Calculated properties

When Ta$_{4}$SiC$_{2}$ (Cmcm, orthorhombic) is calculated with HSE06 hybrid DFT, the electronic density of states near the Fermi level (within about 0.4 eV) is 0.290 states/eV per atom.
When Ca2AlGaO5 (P1) is calculated with r2SCAN meta-GGA, the cell volume per atom is 11.7 Å³ per atom.
We ran DFT (PBEsol) on the (101) FeTa$_{5}$ surface (P4/mmm, tetragonal) (thickness t = 12.1 Å) and found that its WF is 3.80 eV.
We ran DFT-LDA on the (001) rock-salt CeO surface (thickness t = 14.8 Å) and found that its electronic density of states near the Fermi level (within about 0.2 eV) is 2.364 states/eV per atom.
We ran BEEF-vdW on an Au substitutional on Co (site 3 of 3) in Co$_{5}$Fe$_{9}$Mn$_{2}$ (P4/mmm, tetragonal) (substitution level 1/10) (remark: doubtful: it includes the strain energy of another functional's geometry) and found that its substitutional energy is 1.30 eV.
When a vanadium substitutional on Sr in tetragonal HfSrO$_{3}$ (substitution level 1/8) is calculated with HSE06 hybrid DFT (remark: doubtful: the cell's symmetry or starting geometry may have kept it from a lower structure), the substitutional energy is 3.49 eV.
When MnLaSbO$_{6}$ (P312, trigonal) is calculated with HSE06 hybrid DFT, the electron band mass is 1.83 m0.
When Mg3Tb (Fm-3m) is calculated with OFR2, the maximum spin magnetic moment on a single atom is 5.572 Bohr magnetons.
When the (001) surface of V3Ru (Cmcm) (4.2 Å film) is calculated with vdW-DF3-opt1, the WF is 4.70 eV.
When the (110) Ni$_{5}$V surface (C2/m, monoclinic) (thickness t = 9.4 Å) is calculated with r2SCAN meta-GGA, the surface formation energy is 2.84 J/m2.
We ran r2SCAN meta-GGA on the (110) La$_{2}$AsTe surface (P4/mmm, tetragonal) (thickness t = 15.6 Å) (remark: doubtful) and found that its electronic density of states near the Fermi level (within about 0.2 eV) is 0.426 states/eV per atom.
We ran PBEsol+SOC on NiCo$_{4}$ (C2/m, monoclinic) and found that its electronic density of states near the Fermi level (within about 0.2 eV) is 1.109 states/eV per atom, its maximum spin magnetic moment on a single atom is 1.605 Bohr magnetons and its magnitude of the largest atomic orbital magnetic moment is 0.069 Bohr magnetons.